Crystal  System  Functional  Remark  ΔBE(In 3d) relative to the In mean in the defect-free film [eV]
a-InGaZnO4 model prepared by cooling at 270 K/ps  In atom (with a share of the trapped electrons; neighbours O at 2.14, 2.24, 2.25 and 2.48 Å; nearest metal In at 2.86 Å; 1.78 Å from the defect) at an O vacancy holding one H (charge -1; as H on metal; the missing O was bonded to 2 In and 1 Ga; nearest metals In at 1.8 Å, Ga at 2.1 Å, In at 2.4 Å, In at 3.5 Å and Ga at 3.5 Å)  r2SCAN ΔSCF  not checked against measurements; a learned potential made the glass; it may ionize in a larger cell; metals trap two of the electrons, and in HSE06 such forms are almost never as stable as charge +1; without the cell's charged background, about 0.2 eV higher per unit of positive charge  -0.65